Computed values

With r²SCAN, we obtain for ordered K0.5Li0.5O in Cmme a density of 2.60 g/cm³ and a cohesive energy of 3.37 eV/atom.
Calculations on Tm7Te in Cmcm with r²SCAN yield a density of 9.32 g/cm³, an energy above competing phases of 11 meV/atom and a states at Fermi level of 0.86 per eV per atom.
With r²SCAN+rVV10, we obtain for WMnCu2Te5 in P3 a density of 7.29 g/cm³, an energy above competing phases of 69 meV/atom, a cohesive energy of 3.76 eV/atom and a states at Fermi level of 0.38 per eV per atom.
With r²SCAN, we obtain for WMn in Pm-3m a density of 14.29 g/cm³, a cohesive energy of 5.33 eV/atom and a states at Fermi level of 0.884 per eV per atom.
Calculations on Rh2Si2Se in P21 with r²SCAN+rVV10 yield a density of 6.51 g/cm³, an energy above competing phases of 60 meV/atom, a cohesive energy of 5.49 eV/atom and a states at Fermi level of 0.23 per eV per atom.
With r²SCAN, we obtain for Ga2ZnSrS5 in Cm a density of 3.62 g/cm³, an energy above competing phases of 60 meV/atom and a cohesive energy of 3.87 eV/atom.
With r²SCAN+rVV10, we obtain for Ni4Ti2P3 in P-62m a density of 6.53 g/cm³, an energy above competing phases of 4 meV/atom, a cohesive energy of 5.40 eV/atom and a states at Fermi level of 0.68 per eV per atom.
Calculations on Zn2GeO3 in P21 with r²SCAN yield a density of 5.14 g/cm³, an energy above competing phases of 32 meV/atom and a cohesive energy of 4.09 eV/atom.
Calculations on NbCo2Te6 in C2/m with r²SCAN yield a density of 6.88 g/cm³, an energy above competing phases of 35 meV/atom, a cohesive energy of 3.54 eV/atom and a states at Fermi level of 0.26 per eV per atom.
With r²SCAN, we obtain for MnTiAs in P-62m a density of 6.70 g/cm³, an energy above competing phases of 25 meV/atom, a cohesive energy of 4.33 eV/atom and a states at Fermi level of 0.52 per eV per atom.
Calculations on ScZnO2 in P3m1 with r²SCAN yield a density of 4.74 g/cm³, an energy above competing phases of 79 meV/atom, a cohesive energy of 5.54 eV/atom and a states at Fermi level of 0.03 per eV per atom.
Calculations on SnNi9Hf2 in P4/mmm with GGA-PBEsol yield a density of 11.17 g/cm³, an energy above competing phases of 5 meV/atom and a states at Fermi level of 0.15 per eV per atom.
Calculations on VMnSrO5 in C2/c with r²SCAN+U yield a density of 4.37 g/cm³ and an energy above competing phases of 7 meV/atom.
With r²SCAN, we obtain for Ce2BaO2N2 in R-3m a density of 6.84 g/cm³, an energy above competing phases of 105 meV/atom and a cohesive energy of 5.92 eV/atom.
With r²SCAN+U, we obtain for ScMn2LiRb3F11 in C2/m a density of 3.96 g/cm³ and an energy above competing phases of 27 meV/atom.
With r²SCAN, we obtain for BeB12N2 in R-3m a density of 2.57 g/cm³, an energy above competing phases of -69 meV/atom and a cohesive energy of 6.33 eV/atom.